formula  symmetry  functional  result
SrCrF5  C2/c, no. 15  r2SCAN+U  mass density 3.55 g/cm^3; formation energy with respect to competing phases 25 meV/atom
CdSb2Te4  R-3m, no. 166  r2SCAN+rVV10  mass density 6.54 g/cm^3; formation energy with respect to competing phases 21 meV/atom; cohesive energy (E_coh) 2.64 eV per atom
LuNiSi3  Cmmm  r²SCAN  mass density 6.76 g/cm^3; formation energy with respect to competing phases -21 meV/atom; cohesive energy (E_coh) 5.27 eV per atom; D(E_F) 0.23 per eV per atom
AgNiCoO4  P21, no. 4  r²SCAN  mass density 5.98 g/cm^3; cohesive energy (E_coh) 4.33 eV per atom